DFT results

DFT-PBEsol predicts that CdMgZn4O6 (space group No. 8) has an electron effective mass of 0.15 m_e.
DFT-r2SCAN gives La4RuIr (space group No. 65) a volume of 33 Å³/atom.
DFT-HSE06 gives InGa5AlP7 (space group No. 44) a calculated widest gap near the Fermi level of 2.117 eV and a calculated gap between filled and empty levels of 2.117 eV.
DFT-HSE06 predicts that Ir3Co4Pt(1 1 0) (space group No. 99) (3.7-Å-thick slab) has a magnetic moment of 1.6 μB/atom.
r²SCAN+D3(BJ) predicts that ScCl3 (space group No. 148) has a lattice constant a of 6.350 Å, a lattice constant c of 17.55 Å, a density of 2.460 g/cm³, a mean distance to the nearest neighbour of 2.489 Å and a mean distance from Sc to its 6 nearest neighbours of 2.489 Å. When ScCl3 (R-3) is measured, a = 6.38, c = 17.79 Å (hexagonal) and the density is 2.39 g/cm³ (rhombohedral, 298 K, X-ray density).
SevenNet-0+D3(BJ) (machine-learned potential) predicts that a neutral Sn-on-Hf antisite (site 2 of 2) in Hf2TiSnS8 (space group P3m1) (36-atom cell, from the pure elements) has a formation energy of 3.5 eV.
DFT-HSE06 gives In2Al(0 0 1) (space group No. 15) (8.9-Å-thick slab) a work function of 3.9 eV.
MACE-MPA-0 (machine-learned potential) gives Cl_Se (site 2 of 3) in MgCd7Se6Te2 (space group No. 5) (sublattice concentration 1/18) a substitution energy of -0.2 eV.
DFT-PBEsol predicts that TaPd3(10-11) (space group No. 194) (13.2-Å-thick slab) has a surface energy of 2.3 J/m2.
optB88-vdW predicts that Cd substituting for Ag in RaAgSF (space group P4/nmm) (1 in 8) (remark: doubtful: it includes the strain energy of another functional's geometry) has a substitution energy of 0.5 eV.
HISS predicts that a (001) slab of Sc5Si2Te2 (~11 Å thick, indexed on the ordered crystal's axes) has a density of states within about 0.2 eV of the Fermi level of 0.600 states/eV per atom.
LC-ωPBE gives YAl3N4 (space group No. 221) a calculated band gap of 8.2 eV.
WC gives MgZn2N2 (space group P-3m1) a volume of 11 Å³/atom.
r²SCAN+SOC gives AgCu2Zn3(1 1 0) (space group No. 123) (4.0-Å-thick slab) a surface energy of 1.2 J/m2.
DFT-HSE06 gives a (101) slab of Pd2AgCu3 (~8 Å slab cut parallel to {310} of the cubic parent structure, with Ni occupying the outermost Cu sites) a magnetic moment of 0.1 μB/atom.
DFT-HSE06 gives RbScTe2(11-20) (space group No. 194) (10.6-Å-thick slab) a calculated band gap of 1.8 eV.
SG4 predicts that V_Ga (q = 0) (site 2 of 4) in In4Ga4As3Sb5 (space group No. 1) (32-atom supercell, referenced to the pure elements) (remark: doubtful: it includes the strain energy of another functional's geometry) has a formation energy of 2.3 eV.
DFT-r2SCAN predicts that In_Ca in CaCrF5 (space group No. 15) (sublattice concentration 1/4) (remark: doubtful) has a substitution energy of 6.1 eV.
DFT-r2SCAN predicts that ZnCrAlS4 (space group No. 74) has a calculated widest gap near the Fermi level of 1.517 eV and a calculated gap between filled and empty levels of 1.517 eV.
PBEsol+DMFT predicts that Li_Mo in CuMoO4-III (sublattice concentration 1/4) (remark: not the ground state) has a largest lasting moment of a d shell in the paramagnet of 0.648 μB and a largest instantaneous moment of a d shell of 0.966 μB.
DFT-HSE06 predicts that Au substituting for Nb in Nb3In (space group Pm-3n) (1 in 24) has a substitution energy of -0.7 eV.
DFT-HSE06 gives Mn2ZnC(10-10) (space group No. 194) (12.2-Å-thick slab) a magnetic moment of 1.5 μB/atom.
DFT-PBEsol gives Ga_Sn in SnGeSi4 (space group No. 164) (sublattice concentration 1/6) a density of states within about 0.4 eV of the Fermi level of 0.108 states/eV per atom.
GFN1-xTB (tight binding) predicts that V_Mo (q = 0) (site 2 of 3) in a sheet of NbMo3S8 (36-site supercell) has a density of states within about 0.4 eV of the Fermi level of 0.609 states/eV per atom.